Calculated properties

DFT-PBE gives Sc2InN3 (10-10) in P-3m1, no. 164 (11.2 Å film) a computed bandgap energy of 0.4 eV.

DFT-PBEsol predicts that Ga substituting for Ge (site 1 of 2) in Ge5SiN8 in I-4 (1 in 10) (remark: doubtful) has a total magnetization of the cell of 0.188 μB and a maximum site-projected spin moment of 0.051 μB.

DFT-PBE predicts that ordered Hf0.25Ti0.75 (110) in Pmmm, no. 47 (4.9 Å film) has an average nearest-neighbor distance ⟨dNN⟩ of 2.657 Å, an extent of the slab's atomic coordinates along the surface normal of 2.693 Å and a smallest interatomic separation of 2.573 Å.

DFT-PBEsol gives a sheet of PtPdS4 an ionization potential (IP) of 6.3 eV.

DFT-PBE gives hexagonal molybdenum phosphide (11-20) (8.0 Å film) (remark: doubtful: it includes the strain energy of another functional's geometry) a surface energy of 2.4 J/m^2.

DFT-PBE predicts that fct iron platinum (110) (9.5 Å film) has a computed bandgap energy of 0.0 eV.

DFT-PBEsol gives a (001)-oriented surface of stishovite (silica) in P4_2/mnm, no. 136 (6.7 Å film) an EA of 4.4 eV. In the lab, SiO2 (phase not stated) shows an electron affinity of 0.9 eV.

DFT-PBEsol gives Be2LaYO5 in Cc, no. 9 (remark: doubtful) an electron effective mass of 2.03 m₀.

HSE06@PBE gives a sheet of ZrSSe in P3m1 (1 layer) an ionization potential (IP) of 6.3 eV.

DFT-PBE predicts that a tin-for-indium substitution (Sn_In) (next to 1 S and 3 Te) in In2Te2S in Cm, no. 8 (1 in 12) has an average DOS within approximately ±0.4 eV of the Fermi level of 0.187 states/eV per atom.

RPBE gives ThSi2-type BaGe2 in I41/amd an average DOS within approximately ±0.4 eV of the Fermi level of 0.376 states/eV per atom.

vdW-DF-cx gives Sn substituting for V in FeVO4 in Cmcm (1 in 6) (remark: not the ground state) a total magnetization of the cell of 27 μB and a maximum site-projected spin moment of 3.950 μB.